Simulation summary

## monoclinic Zn$_6$Ga$_5$Al [#12]
DFT (r2SCAN) results
L*: 92
CIE a*: 0.00
CIE 1976 b* coordinate: -3
C*$_{ab}$: 3

## orthorhombic Ca$_2$Cu$_5$Zn$_4$ [#69]
DFT (r2SCAN) results
L*: 87
CIE a*: 0.00
CIE 1976 b* coordinate: 9
C*$_{ab}$: 9

## KPtSn3 [I4mm]
DFT (r2SCAN) results
L*: 76
CIE a*: 7
CIE 1976 b* coordinate: 0.00
C*$_{ab}$: 7

## tetragonal CoNi$_2$Ga$_4$ [#139]
DFT (r2SCAN) results
L*: 75
CIE a*: -2
CIE 1976 b* coordinate: 3
C*$_{ab}$: 4

## SrPdGe2 [Cmcm]
DFT (r2SCAN) results
L*: 72
CIE a*: 2
CIE 1976 b* coordinate: 6
C*$_{ab}$: 6

## tetragonal YPd$_9$Ga$_2$ [#123]
DFT (r2SCAN) results
L*: 80
CIE a*: -1
CIE 1976 b* coordinate: -4
C*$_{ab}$: 5

## tetragonal CaIr$_2$Ge$_2$ [#129]
DFT (r2SCAN) results
L*: 78
CIE a*: 4
CIE 1976 b* coordinate: 4
C*$_{ab}$: 6

## orthorhombic RhPdGe [#62]
DFT (r2SCAN) results
L*: 78
CIE a*: -2
CIE 1976 b* coordinate: 4
C*$_{ab}$: 5

## hexagonal MgTa$_2$N$_3$ [#193]
DFT (r2SCAN) results
L*: 72
CIE a*: 2
CIE 1976 b* coordinate: 2
C*$_{ab}$: 3

## orthorhombic PdRh$_2$Te$_2$ [#72]
DFT (r2SCAN) results
L*: 80
CIE a*: 0.00
CIE 1976 b* coordinate: 2
C*$_{ab}$: 2

## tetragonal Fe$_2$Co$_4$Zn$_2$C [#139]
DFT (r2SCAN) results
L*: 77
CIE a*: 2
CIE 1976 b* coordinate: 7
C*$_{ab}$: 7

## tetragonal MgHfIrPt [#119]
DFT (r2SCAN) results
L*: 79
CIE a*: 6
CIE 1976 b* coordinate: 14
C*$_{ab}$: 15